DFT results

Calculations on Pd(111) on RuO2(100) (rutile structure) with r2SCAN+rVV10 yield a work of separation of 1.90 J/m², a work of adhesion (at most twice the metal's surface energy) of 1.90 J/m², a contact angle of 90 degrees and a spacing of 1.57 Å. With DFT-r2SCAN, we obtain for the Ge(110)/NbPt2 interface an interface energy of 0.63 J/m². Calculations on a CuAlTe2(110)/CuGaTe2(110) junction, fit 3 with r2SCAN+rVV10 with dielectric-dependent hybrid r2SCAN band edges (remark: this method missed its lab check) yield a valence offset (film less substrate) of -0.36 eV and a conduction offset (film less substrate) of 0.74 eV. With r2SCAN+rVV10 with HSE06 band edges, we obtain for the ErSb(100)/tetragonal BaTiO3(100) contact (remark: this method failed a lab check: a barrier's change between two metals on one substrate; 4f levels left out) an electron barrier of 0.06 eV and a hole barrier of 3.22 eV. Calculations on the In0.4375Al0.5Ga0.0625Sb/InxAl1−xSb (x = 0.5625) heterojunction, (001) orientation, at the in-plane lattice constant of In0.625Ga0.375Sb with HSE06 with spin–orbit coupling yield an electron barrier from the first layer into the second of -0.040 eV, a hole barrier from the first layer into the second of 0.006 eV, a calculated first layer's gap of 0.914 eV and a calculated second layer's gap of 0.880 eV. Calculations on Er on InAlP2(110) with DFT-r2SCAN yield an interface energy of -3.97 J/m². Calculations on the Si2N2O(110) (sinoite structure)–Ti(0001) interface with r2SCAN+rVV10 (remark: this method failed its lab check) yield a work of separation of 3.08 J/m², a work of adhesion (at most twice the metal's surface energy) of 3.08 J/m² and a contact angle of 74 degrees. Calculations on the Ge(111)/V2AlC interface with r2SCAN with HSE06 band edges (remark: this method failed its lab check) yield an electron barrier of 0.71 eV and a hole barrier of -0.05 eV. Calculations on the Hg0.0625Zn0.9375S0.375Te0.625/Cd0.5625Mg0.4375S0.6875Te0.3125 heterojunction, (001) orientation, at the in-plane lattice constant of InP with HSE06 with spin–orbit coupling yield an electron barrier from the first layer into the second of -0.306 eV, a hole barrier from the first layer into the second of 0.434 eV, a calculated first layer's gap of 1.700 eV and a calculated second layer's gap of 1.828 eV. With r2SCAN+rVV10, we obtain for ZnRh2O4(100) covered by TiC(100) (remark: this method failed a lab check: work of separation) a work of separation of 2.28 J/m². With r2SCAN+rVV10, we obtain for the Li2O(110) (antifluorite structure)–Sr(111) interface a spacing of 2.35 Å. With r2SCAN+rVV10, we obtain for Fm-3m LaSe(100) on R-3m Sb2Te3(0001) a shortest distance across of 3.23 Å and an interface dipole of -1.84 eV.